Computed values

formula  space group  measured  theory  largest atom-resolved magnetic moment [μ_B]  magnetization [T]  lowest energy among non-FM spin configurations, referenced to FM [meV per magnetic atom]
alpha-MnS  Fm-3m  ordered moment 5 μB (α, for Mn, 4.2 K)  HSE  4.43  0.00  -73
Ba2CuTeO6  I4/mmm  -  r²SCAN  0.66  0.00  -26